Calculated properties

Q: What does DFT-HSE06 give for fluorine in an interstitial position (F_i) in ordered AlSb0.125As0.875 (F-43m) (atomically ordered alloy)?
A: The d_min(F–Al), q = +1 is 1.74 Å and the d_min(F–Al), q = 0 is 1.94 Å.